Calculations on Ar trapped at a vacancy of Ti in tetragonal TiAl (P4/mmm) with RPBE on rescaled r²SCAN geometries (remark: not checked against measurements; run without spin, though r2SCAN would give the crystal moments) yield a base-10 logarithm of the number of vacancies per host atom needed to bind half of the argon atoms at 100 °C of -57.0, a base-10 logarithm of the number of vacancies per host atom needed to bind half of the argon atoms at 400 °C of -32.0 and a base-10 logarithm of the number of vacancies per host atom needed to bind half of the argon atoms at 800 °C of -20.4.